DFT results

A Ga atom (bonded to 4 O; 2.79 Å from the defect) at interstitial H (charge -1; as a hydroxyl; nearest metals Zn at 2.4 Å, Zn at 2.5 Å, Zn at 2.6 Å, In at 2.6 Å and Ga at 2.8 Å) in InGaZnO$_4$ (amorphous) was studied in HSE06 on r2SCAN geometries (remark: such values missed their lab check; a learned potential made the glass; it may ionize in a larger cell; metals trap two of the electrons, and in HSE06 such forms are almost never as stable as charge +1), where its NQCC C_Q for Ga-71 equals 14.7 MHz.